Simulation summary

Compound  Symmetry  Case  Theory  Remark  Result
hexagonal VCu₂(10-10) surface  #191  7.2 Å film  SevenNet-0 (machine-learned potential)  -  specific surface energy 1.8 J/m2
orthorhombic Hf₃CSb(100) surface  #63  3.5 Å film  MS0  -  calculated band gap 0.0 eV
monoclinic CaMnCl₄  #10  -  rVV10  doubtful  electron effective mass 2.23 m_0
monoclinic Zn₃Mo₂O₉  #11  Mo-site Ti (site 2 of 2), 1 in 4  r2SCAN+rVV10  -  net spin magnetization integrated over the cell 2 μ_B; highest spin magnetic moment among all atomic sites 0.526 μ_B
triclinic La₆PtSe₃S₂  #2  neutral La vacancy (next to 2 Pt, 1 S and 3 Se), 36-atom cell, from the pure elements  DFT-PBEsol  -  ΔE_f 3.3 eV
cubic Mg₄LaY  #216  Mg-site Li, 1 in 32  DFT-r2SCAN  -  ΔE_sub 0.3 eV
monoclinic MoTlOI₄  #5  ultrathin sheet, 2 layers  DFT-HSE06  not the ground state  highest spin magnetic moment among all atomic sites 0.505 μ_B
monoclinic ZrS₃  #11  -  r2SCAN+D3(BJ)  -  B_0 44 GPa
breyite (CaSiO₃)  #2  Si-site Sb (site 1 of 3), 1 in 6  DFT (LDA)  doubtful: it includes the strain energy of another functional's geometry  ΔE_sub 6.7 eV
A15 Ta₃Sn  -  Ta-site Cd, 1 in 24  r2SCAN+SOC  -  density of states within about 0.4 eV of the Fermi energy 0.755 states/eV per atom
tetragonal Nb₂Si(101) surface  #140  9.8 Å film  TASK  -  work function 3.3 eV
orthorhombic HfTi₃Si₄  #26  neutral Ti vacancy (site 1 of 2), 32-atom cell, from the pure elements  DFT-HSE06  doubtful: it includes the strain energy of another functional's geometry  ΔE_f 3.7 eV
orthorhombic Mn₂FePdNi₈  #38  neutral Ni vacancy (site 4 of 5), 24-atom cell  DFT-r2SCAN  -  mean outward relaxation of the nearest neighbours around the defect -0.021 Å; largest atomic shift in the host crystal 0.112 Å
tetragonal BaGaAlTe₄(100) surface  #125  8.4 Å film  PET-OMat-S (machine-learned potential)  -  specific surface energy 0.1 J/m2
Li2NbOsO6  R-3  Ta substituting for Os, 1 in 4  DFT-r2SCAN  not the ground state; doubtful  ΔE_sub -7.3 eV
Pd2AuCu3  P4/mmm  -  EAM (force field)  -  cell volume per atom 14 A^3/atom
AgInTiS3  Cmcm  -  DFT-r2SCAN  -  cell parameter a 3.495 Å; lattice parameter b 15.31 Å; unit cell dimension c 9.700 Å; mass density 4.694 g/cm^3; ⟨d_NN⟩ 2.478 Å; separation of the closest pair of atoms 2.428 Å
Cs2Hg3Ge2S8  P-1  -  DFT-HSE06  -  formation energy per atom -0.6 eV per atom
orthorhombic NbV₂C(010) surface  #63  8.8 Å film  DFT-r2SCAN  -  ⟨d_NN⟩ 2.243 Å; height difference between the highest and lowest nuclei in the film 7.773 Å; separation of the closest pair of atoms 2.184 Å
tetragonal Pb₂CdSSe₂  #107  neutral S-on-Cd antisite, 30-atom cell, from the pure elements  r2SCAN+SOC  doubtful: it includes the strain energy of another functional's geometry  ΔE_f 2.7 eV
monoclinic HgIn₂PbI₄  #12  -  PET-OMat-S+D3(BJ) (machine-learned potential)  -  isotropic shear modulus μ (Hill approximation) 6.55 GPa; Young's modulus (Voigt–Reuss–Hill average) 17.27 GPa; highest Gamma-point phonon wavenumber of the calculated cell 101.9 cm⁻¹; Poisson's ratio (Voigt–Reuss–Hill average) 0.319; longitudinal sound velocity v_l (polycrystalline) 1.974 km/s; shear sound speed (polycrystalline) 1.018 km/s
orthorhombic AgBi₃O₄Br₂  #38  -  HSE12  -  electron effective mass 0.43 m_0
monoclinic La₂PdIn₂(010) surface  #12  6.0 Å film  DFT-r2SCAN  -  ⟨d_NN⟩ 2.815 Å; height difference between the highest and lowest nuclei in the film 4.078 Å; separation of the closest pair of atoms 2.709 Å
rhombohedral Ag₂Cu₅(11-20) surface  #166  4.0 Å film  r2SCAN+D3(BJ)-ATM  -  specific surface energy 1.6 J/m2